Computed values

compound & space group & theory & 300 K effective density of valence-band states NV [cm⁻³] & E(VB) − E(VB−1) in the spin channel of the valence-band maximum [eV] & magnitude of the VBM offset between spin channels [eV] \\
\hline
NiBaLiF6 & Cc & r2SCAN+U & 5.7e+20 & 0.00 & 0.83 \\